Calculated properties

r2SCAN+rVV10//rev-vdW-DF2 run on reaction MoH2Cp2* → MoHCp2* + H* on Mo(321) precovered with 6.6 CO per nm², supercell area of 1.67 nm² (remark: the same calculation in rev-vdW-DF2 missed its lab check on clean surfaces' barriers) finished: energy of the transition state relative to the gas-phase reactant = -3.31 eV, energy of the transition state less that on the clean surface, both relative to the gas = 1.70 eV
RPBE//rev-vdW-DF2 run on reaction Ru(EtCp)(dmpd)* → Ru(EtCp)* + dmpd* on Ru(0001) precovered with 7.5 NH per nm², 1.59 nm² cell, dmpd: 2,4-dimethylpentadienyl (remark: the layer has a lower arrangement that the search missed; DFT didn't follow the whole path) finished: energy of the transition state relative to the gas-phase reactant = 3.44 eV